First-principles data

formula	space group	functional	result
Zr2TiN2	C2/m, monoclinic	DFT (r2SCAN)	Zr-4d N(EF) per eV per Zr atom 0.46; Ti-3d N(EF) per eV per Ti atom 0.63; N-2p N(EF) per eV per N atom 0.062
Y8BSe3S4	R-3m, rhombohedral	DFT (r2SCAN)	Y-4d N(EF) per eV per Y atom 0.44; B-2p N(EF) per eV per B atom 0.083; Se-4p N(EF) per eV per Se atom 0.058; S-3p N(EF) per eV per S atom 0.046
Ti2PtAgAl2	P-6m2, hexagonal	DFT (r2SCAN)	Ti-3d N(EF) per eV per Ti atom 0.85; Pt-5d N(EF) per eV per Pt atom 0.20; Ag-4d N(EF) per eV per Ag atom 0.074; Al-3p N(EF) per eV per Al atom 0.23
Sr2Ag2BiSb	P-6m2, hexagonal	r2SCAN+rVV10	Sr-4d N(EF) per eV per Sr atom 0.004; Ag-4d N(EF) per eV per Ag atom 0.001; Bi-6s N(EF) per eV per Bi atom 0.001; Bi-6p N(EF) per eV per Bi atom 0.010; Sb-5s N(EF) per eV per Sb atom 0.00; Sb-5p N(EF) per eV per Sb atom 0.006
Ca2LaZn2Si2	R-3m, rhombohedral	r2SCAN+rVV10	Ca-3d N(EF) per eV per Ca atom 0.64; La-5d N(EF) per eV per La atom 1.10; La-4f N(EF) per eV per La atom 0.071; Zn-3d N(EF) per eV per Zn atom 0.010; Si-3p N(EF) per eV per Si atom 0.12
K3Pb2NpSe6	C2/m	r2SCAN+rVV10	Pb-6s N(EF) per eV per Pb atom 0.24; Pb-6p N(EF) per eV per Pb atom 0.024; Np-6d N(EF) per eV per Np atom 0.075; Np-5f N(EF) per eV per Np atom 0.76; Se-4p N(EF) per eV per Se atom 0.37
SrRu2Ge3	Cmcm, orthorhombic	DFT (r2SCAN)	Sr-4d N(EF) per eV per Sr atom 0.31; Ru-4d N(EF) per eV per Ru atom 0.66; Ge-4s N(EF) per eV per Ge atom 0.028; Ge-4p N(EF) per eV per Ge atom 0.22
Sc2Se	P-3m1, trigonal	DFT (r2SCAN)	Sc-3d N(EF) per eV per Sc atom 0.92; Se-4p N(EF) per eV per Se atom 0.066
La2NiSn2	C2/m, monoclinic	DFT (r2SCAN)	La-5d N(EF) per eV per La atom 0.82; La-4f N(EF) per eV per La atom 0.052; Ni-3d N(EF) per eV per Ni atom 0.44; Sn-5s N(EF) per eV per Sn atom 0.012; Sn-5p N(EF) per eV per Sn atom 0.23
ScHfSnC	P-3m1, trigonal	DFT (r2SCAN)	Sc-3d N(EF) per eV per Sc atom 0.86; Hf-5d N(EF) per eV per Hf atom 0.44; Sn-5s N(EF) per eV per Sn atom 0.023; Sn-5p N(EF) per eV per Sn atom 0.23; C-2p N(EF) per eV per C atom 0.036
PbUS3	Pnma, orthorhombic	r2SCAN+rVV10	Pb-6s N(EF) per eV per Pb atom 0.002; Pb-6p N(EF) per eV per Pb atom 0.024; U-6d N(EF) per eV per U atom 0.13; U-5f N(EF) per eV per U atom 1.73; S-3p N(EF) per eV per S atom 0.052
Y8IrIn2	C2/m, monoclinic	DFT (r2SCAN)	Y-4d N(EF) per eV per Y atom 0.82; Ir-5d N(EF) per eV per Ir atom 0.25; In-5s N(EF) per eV per In atom 0.008; In-5p N(EF) per eV per In atom 0.26